First-principles data

## Cr4Rh4Ir5 (space group I4/m), iridium-193 Mössbauer spectra
r²SCAN results
mean IS (vs. metallic Ir): 0.90 mm/s